Within r²SCAN, trigonal CuMnSb2 [P-3m1] is found to have a g(EF) of 0.40 per eV per atom. monoclinic Ni4TiHf2As4 [Pm] was studied in r²SCAN, where its g(EF) equals 0.21 per eV per atom. Within r²SCAN, monoclinic Ir2Th3Ge4 [C2/m] is found to have a g(EF) of 0.33 per eV per atom. Within r²SCAN+rVV10, rhombohedral MoTa4Se10 [R3m] is found to have a g(EF) of 0.39 per eV per atom. tetragonal Rh5Zr4Ca [P4/mmm] was studied in r²SCAN, where its g(EF) equals 0.66 per eV per atom. cubic PdRuLiSi [F-43m] was studied in r²SCAN, where its g(EF) equals 0.28 per eV per atom. Within r²SCAN, rhombohedral Ir3MgB [R-3m] is found to have a g(EF) of 0.58 per eV per atom. Within r²SCAN, tetragonal AuTa3 [P4/mmm] is found to have a g(EF) of 0.83 per eV per atom. Within r²SCAN, cubic Hf4CuS8 [F-43m] is found to have a g(EF) of 0.25 per eV per atom. Sc3Co [Immm] was studied in r²SCAN, where its g(EF) equals 0.90 per eV per atom. Nb6PtGe [Pm-3] was studied in r²SCAN, where its g(EF) equals 1.21 per eV per atom. hexagonal Zn2RuSi [P63/mmc] was studied in r²SCAN, where its g(EF) equals 0.37 per eV per atom. rhombohedral Cr6YS8 [R-3] was studied in r²SCAN, where its g(EF) equals 0.17 per eV per atom. Within r²SCAN, monoclinic PdNiSe3 [P21/m] is found to have a g(EF) of 0.41 per eV per atom. La3CTe [Pnma] was studied in r²SCAN+rVV10, where its g(EF) equals 0.39 per eV per atom. hexagonal InPd2Mg4 [P63/mmc] was studied in r²SCAN, where its g(EF) equals 0.32 per eV per atom.